According to r2SCAN+rVV10, W3O5(PO4)2 (space group P21/c) (remark: the magnetic order is undecided) has a magnetic moment per atom of 0.08 μB per atom.
At the r2SCAN meta-GGA level, the (10-12) surface of TiBeB (space group P63/mmc) shows a work function Φ of 4.40 eV.
According to r2SCAN meta-GGA, HfTi2O6 (space group P4_2/mnm) has a magnetic moment per atom of 0.00 μB per atom.
At the r2SCAN meta-GGA level, the (001) surface of ZnSb2 (space group P41212) shows an ionisation energy of 4.62 eV.